Simulation summary

reaction Co(acac)3(g) + Al(CH3CH(CH2)CH3)3(g) → CoAl(s) + 3 CH3C(CH2)CH3(g) + 3 CH3CCH(g) + 6 CO(g) + 6 H2(g), acac: acetylacetonate by r²SCAN+rVV10//rev-vdW-DF2 (remark: this method missed its lab check, putting depositions too far uphill) → electronic reaction energy 17.93 eV, reaction free energy with each gas at 1 bar (200 °C) 4.25 eV, reaction free energy with each gas at 1 bar (300 °C) 1.84 eV, reaction free energy with each gas at 1 bar (400 °C) -0.57 eV